DFT results

Crystal & Case & Functional & Remark & Result \\
\hline
a 4-layer stack of BN in Ab Ca Ac Cb stacking & sites lettered from the bottom, anions in capitals & rev-vdW-DF2 & not checked against measurements & distance between neighboring atomic planes at the interface of layers 1 and 2 from the bottom 3.269 Å; distance between neighboring atomic planes at the interface of layers 2 and 3 from the bottom 3.273 Å; distance between neighboring atomic planes at the interface of layers 3 and 4 from the bottom 3.269 Å \\
a 3-layer stack of WSe2 in AbA BcB CaC stacking & sites lettered from the bottom, anions in capitals & r²SCAN+rVV10 & - & distance between neighboring atomic planes at the interface of layers 1 and 2 from the bottom 3.282 Å; distance between neighboring atomic planes at the interface of layers 2 and 3 from the bottom 3.282 Å \\